With HSE12s, we obtain for Mg$_3$BN$_3$ (magnesium boron nitride) [P4/mmm, tetragonal] ((001) plane strained biaxially by +2%, remaining dimensions unchanged) a computed band-gap energy of 1.23 eV.

Calculations on HoMg$_2$ [Fd$\bar{3}$m, cubic] with WC yield a computed band-gap energy of 0.00 eV.